We ran PBEsol on Ag on Ir's site at the 1/2⟨110⟩ edge dislocation in cubic Ir (No. 225) (Burgers vector b = 1/2⟨110⟩, ξ = ⟨112⟩, glide on (111), linear defect density of 1 per 9.4 Å) (remark: the same calculation in r2SCAN missed its lab check in other metals) and found that its binding energy to the dislocation (positive = attractive) is 0.88 eV.

We ran CCSD(T)//ωB97X-D3(BJ) on the gas-phase dissociative ionization e⁻ + CF3CH2OH → CF3⁺ + CH2OH + 2 e⁻ (parent molecule: 2,2,2-trifluoroethanol) and found that its thermochemical threshold at 0 K is 13.15 eV.